formula	system	functional	remark	result
amorphous phase of In-Ga-Zn-O with 1:4:1 cation stoichiometry	O atom (bonded to 1 In and 3 Ga; 3.07 Å from the defect) at an O vacancy holding one H (charge +1; as H on metal; the missing O was bonded to 1 In, 1 Ga and 1 Zn; nearest metals Ga at 1.9 Å, In at 2.1 Å, Zn at 2.2 Å, Ga at 3.5 Å and Zn at 3.6 Å)	HSE06 on r2SCAN geometries	such values missed their lab check; a learned potential made the glass	NQCC C_Q for ¹⁷O 3.01 MHz
amorphous phase of In-Ga-Zn-O with 1:3:6 cation stoichiometry	O atom (bonded to 1 In, 1 Ga and 2 Zn; 2.90 Å from the defect) at an O vacancy holding two H (charge 0; as two H on metals; the missing O was bonded to 1 Ga and 3 Zn; nearest metals Ga at 1.6 Å, Zn at 2.1 Å, Zn at 2.2 Å, Zn at 2.7 Å and Zn at 3.4 Å)	HSE06 on r2SCAN geometries	such values missed their lab check; a learned potential made the glass	NQCC C_Q for ¹⁷O -2.94 MHz
indium gallium oxide (amorphous, 2 In per 1 Ga)	O atom (bonded to 2 In and 1 Ga; 3.06 Å from the defect) at interstitial H (charge +1; as a hydroxyl; nearest metals Ga at 2.5 Å, In at 2.7 Å, In at 2.8 Å, Ga at 3.1 Å and In at 3.1 Å)	HSE06 on r2SCAN geometries	such values missed their lab check; a learned potential made the glass; includes a lasting rearrangement of the glass	NQCC C_Q for ¹⁷O 4.82 MHz
indium zinc oxide (amorphous, 5 In per 1 Zn)	O atom (bonded to 3 In; 3.30 Å from the defect) at interstitial H (charge +1; as a hydroxyl; nearest metals In at 2.7 Å, Zn at 2.7 Å, In at 2.8 Å, In at 2.9 Å and In at 3.2 Å)	DFT-r2SCAN	such values missed their lab check; a learned potential made the glass; includes a lasting rearrangement of the glass	NQCC C_Q for ¹⁷O 4.78 MHz; asymmetry parameter η of the electric field gradient tensor 0.71
gallium zinc oxide (amorphous, 1 Ga per 5 Zn)	O atom (bonded to 2 Ga and 1 Zn; 3.28 Å from the defect) at an O vacancy holding one H (charge +1; as H on metal; the missing O was bonded to 1 Ga and 3 Zn; nearest metals Ga at 1.8 Å, Zn at 2.1 Å, Zn at 2.6 Å, Zn at 2.8 Å and Ga at 3.2 Å)	LAK on r2SCAN geometries	such values missed their lab check; a learned potential made the glass; the sign means little, as η is near 1	NQCC C_Q for ¹⁷O -4.62 MHz
amorphous Ga-Zn oxide (Ga:Zn = 1:2)	O atom (bonded to 4 Zn; to 5 Zn without the defect; 2.89 Å from the defect) at an O vacancy (charge +2; the missing O was bonded to 1 Ga and 3 Zn; nearest metals Ga at 2.1 Å, Zn at 2.4 Å, Zn at 2.4 Å, Zn at 2.6 Å and Zn at 3.3 Å)	DFT-r2SCAN	such values missed their lab check; a learned potential made the glass; includes a lasting rearrangement of the glass	NQCC C_Q for ¹⁷O 2.38 MHz; asymmetry parameter η of the electric field gradient tensor 0.72
indium zinc oxide (amorphous, 2 In per 1 Zn)	O atom (bonded to 3 In and 1 Zn; 3.64 Å from the defect) at an O vacancy holding two H (charge 0; as two H on metals; the missing O was bonded to 4 In; nearest metals In at 2.1 Å, In at 2.3 Å, In at 2.4 Å, In at 2.8 Å and Zn at 3.7 Å)	DFT-r2SCAN	such values missed their lab check; a learned potential made the glass	NQCC C_Q for ¹⁷O 1.25 MHz; asymmetry parameter η of the electric field gradient tensor 0.35
amorphous phase of In-Ga-Zn-O with 2:1:3 cation stoichiometry	O atom (bonded to 3 In and 1 Ga; 2.73 Å from the defect) at an O vacancy holding one H (charge +1; as H on metal; the missing O was bonded to 2 In, 1 Ga and 1 Zn; nearest metals Ga at 1.7 Å, In at 2.2 Å, In at 2.5 Å, Zn at 2.5 Å and Ga at 3.2 Å)	LAK on r2SCAN geometries	such values missed their lab check; a learned potential made the glass	NQCC C_Q for ¹⁷O 3.77 MHz
amorphous phase of In-Ga-Zn-O with 5:1:6 cation stoichiometry	O atom (bonded to 4 In; 2.89 Å from the defect) at an O vacancy holding one H (charge +1; as H on metal; the missing O was bonded to 2 In and 2 Zn; nearest metals Zn at 1.7 Å, In at 2.0 Å, In at 2.6 Å, Zn at 2.8 Å and Zn at 3.0 Å)	HSE06 on r2SCAN geometries	such values missed their lab check; a learned potential made the glass; the sign means little, as η is near 1	NQCC C_Q for ¹⁷O 3.62 MHz
gallium zinc oxide (amorphous, 1 Ga per 1 Zn)	O atom (bonded to 1 Ga and 3 Zn; 2.75 Å from the defect) at interstitial H (charge -1; as H on metal; nearest metals Zn at 1.7 Å, Zn at 1.7 Å, Ga at 2.6 Å, Ga at 3.0 Å and Zn at 3.4 Å)	LAK on r2SCAN geometries	such values missed their lab check; a learned potential made the glass; the structure isn't a minimum in HSE06; usually not the lowest form at this charge	NQCC C_Q for ¹⁷O -1.49 MHz
amorphous phase of In-Ga-Zn-O with 2:3:1 cation stoichiometry	O atom (bonded to 4 In; 2.98 Å from the defect) at an O vacancy with one H 2.5 Å away (charge -1; as H on metal; the missing O was bonded to 2 In, 1 Ga and 1 Zn; the metals nearest to the vacant site are In at 1.6 Å, Ga at 1.7 Å, Zn at 2.3 Å, In at 2.6 Å and In at 3.5 Å)	DFT-r2SCAN	such values missed their lab check; a learned potential made the glass; metals trap two of the electrons, and in HSE06 such forms are almost never as stable as charge +1	NQCC C_Q for ¹⁷O -2.28 MHz; asymmetry parameter η of the electric field gradient tensor 0.21
amorphous In-Ga-Zn oxide (In:Ga:Zn = 1:3:2)	O atom (bonded to 1 In and 2 Ga; 2.79 Å from the defect) at interstitial H (charge -1; as a hydroxyl; nearest metals Ga at 2.4 Å, Zn at 2.5 Å, In at 2.6 Å, Zn at 2.8 Å and Zn at 2.8 Å)	LAK on r2SCAN geometries	such values missed their lab check; a learned potential made the glass; metals trap two of the electrons, and in HSE06 such forms are almost never as stable as charge +1	NQCC C_Q for ¹⁷O 4.84 MHz